formula, symmetry, case, theory, remark, highest phonon wavenumber at q = 0 (without LO–TO splitting) [cm^-1], lab value
tin dioxide, Pbca, "under biaxial strain of +1.5% in the (001) plane, other dimensions fixed", rigid-ion Morse (force field), doubtful: this method may have relaxed the cell to another structure than the given one; without LO-TO splitting, 797, "unstrained SnO2 (rutile, P42/mnm): highest zone-centre phonon 782 cm⁻¹ (single crystal, B2g, Raman active)"
InScCu2O2Te2, P4mm, at 10 GPa, r2SCAN meta-GGA, without LO-TO splitting, 553, -
As₄CdSn₂Zn, I4̄, under 4.5 GPa, r2SCAN meta-GGA, without LO-TO splitting, 254, -
mercuric fluoride, Pnma, "ε = +3% along [100], all other strain components zero", HSE06 hybrid DFT, without LO-TO splitting, 370, -
calcium hydride, P4₂/mnm, -, DFT (PBEsol), without LO-TO splitting, 1236, -
Ag2PbZrS2Se2, C2, -, DFT (PBEsol), without LO-TO splitting, 347, -
calcium disulfide, Cmcm, -, DFT (PBEsol), without LO-TO splitting, 455, -
VAg, P4/nmm, -, HISS, without LO-TO splitting, 334, -